Q: What does r2SCAN on r2SCAN+rVV10 geometries give for the reaction Si-O + HCl → Si-Cl + H-O of one molecule with one Si-O bond in amorphous carbon-doped silicon oxide (SiCOH) with a methyl/Si molar ratio of two thirds (represented by Si27C18O45H54) (at one 1.64 Å bond picked for a low product, with the attacked Si bonded to 3 O and 1 C, and the leaving O to 2 Si at an angle of 140° to the bond) (remark: the same calculation in r2SCAN+rVV10 missed its lab check on reaction energies; the glass is a bond-switching model)?
A: The energy change on reaction, starting from the free gas and the gas-free glass (negative when favoured) is -0.01 eV.

Q: What does LAK on r2SCAN geometries give for an In atom (bonded to 5 O; to 6 O without the defect; 2.72 Å from the defect) at interstitial H (charge -1; as a hydroxyl; nearest metals Zn at 2.3 Å, Zn at 2.6 Å, Zn at 2.6 Å, In at 2.7 Å and Zn at 2.9 Å) in amorphous phase of InGaZnO4 (3 K/ps quench) (remark: such values missed their lab check, which had only other elements; a learned potential made the glass; metals trap two of the electrons, and in HSE06 such forms are almost never as stable as charge +1; includes a lasting rearrangement of the glass; the sign means little, as η is near 1)?
A: The ¹¹⁵In nuclear quadrupole coupling constant (C_Q) is 151 MHz.